DFT results

HSE06-D3(BJ)//r²SCAN+rVV10 gives the reaction Zr(hfac)3* + F* → Zr vacancy + ZrF(hfac)3(g) at a top Zr atom (originally bonded to 6 F; already out on the surface, 6.4 Å from its lattice site) on fluorinated m-ZrO₂(1̄11) with 18.0 F/nm² (restructured surface, 1.33 nm² supercell) (remark: not checked against measurements; crowded by its periodic images; the surface has many rebuilt forms, and lower ones may exist; the surface is metastable, as it has a lower form) an etch product desorption energy of 2.92 eV.
ωB97M-V//r²SCAN+rVV10 gives the reaction Al(CH3)3* → Al vacancy + Al(CH3)3(g) at a top Al atom (originally bonded to 6 F) on six-coordinate site of α-AlF₃(011̄2) (1.92 nm² surface cell) (remark: not checked against measurements) an etch product desorption energy of 3.38 eV.
RPBE//r²SCAN+rVV10 gives the reaction In(N2H4)2* + 3 F* → In vacancy + InF3(N2H4)2(g) at a top In atom (originally bonded to 3 O and 3 F) on fluorinated In₂O₃(111) surface of the bixbyite phase at a F coverage of 3.4 nm⁻² (1.78 nm² surface cell) (remark: not checked against measurements; a state may be metastable) an etch product desorption energy of 0.57 eV.
r²SCAN+rVV10 predicts that the reaction Ni(Me2amd)2* → Ni(Me2amd)2(g) (Me2amd = N,N'-dimethylacetamidinate) at the added Ni atom (originally bonded to 4 Cl) on NiCl₂(101̄4) carrying one additional NiCl₂ formula unit (1.44 nm² surface cell) (remark: not checked against measurements; another spin state is close in energy) has an etch product desorption energy of 2.66 eV.
r²SCAN+rVV10 gives the reaction La(dmae)3* → La vacancy + La(dmae)3(g) (dmae = 2-dimethylaminoethoxide) at a top La atom (originally bonded to 8 Cl) on LaCl3(10-10) (1.96 nm² cell) (remark: not checked against measurements) an etch product desorption energy of 5.13 eV.
rev-vdW-DF2//r²SCAN+rVV10 gives the reaction In(SCH3)3* → In vacancy + In(SCH3)3(g) at a top In atom (originally bonded to 6 F) on (011̄2)-oriented InF₃ surface (1.17 nm² surface cell) (remark: not checked against measurements; a state may be metastable) an etch product desorption energy of 3.43 eV.
ωB97M-V//r²SCAN+rVV10 gives the reaction Sc(CF3COO)3* + 3 H* (on O) → Sc vacancy holding 3 H + Sc(CF3COO)3(g) at a top Sc atom (originally bonded to 5 O) on clean Sc₂O₃(111) surface of the bixbyite phase (1.67 nm² surface cell) (remark: not checked against measurements; a state may be metastable) an etch product desorption energy of 6.26 eV.
RPBE//r²SCAN+rVV10 gives the reaction Ni(HCOO)* → Ni(HCOO)(g) at the added Ni atom (originally bonded to 3 Ni) on Ni(111) carrying one adatom (1.30 nm² surface cell) (remark: not checked against measurements) an etch product desorption energy of 2.53 eV.
RPBE//r²SCAN+rVV10 gives the reaction CoI2* → CoI2(g) at the added Co atom (originally bonded to 4 Cl) on CoCl₂(101̄4) carrying one additional CoCl₂ formula unit (1.49 nm² surface cell) (remark: not checked against measurements; its electronic state is in doubt) an etch product desorption energy of 0.31 eV.
HSE06-D3(BJ)//r²SCAN+rVV10 gives the reaction Sr(en)* + 2 F* → Sr vacancy + SrF2(en)(g) (en = ethylenediamine) at a top Sr atom (originally bonded to 7 F) on (111)-oriented SrF₂ surface (1.29 nm² surface cell) (remark: not checked against measurements) an etch product desorption energy of 6.19 eV.